Within DFT-PBEsol, orthorhombic GaIn3P2As2 [Amm2] (at 2 GPa) is found to have an a-axis lattice constant of 4.120 Å, a b lattice parameter of 8.216 Å, a lattice parameter c of 11.65 Å, a ρ of 5.273 g/cm^3, an average nearest-neighbour interatomic distance of 2.470 Å and a shortest P–neighbor distance in the first coordination shell of 2.380 Å.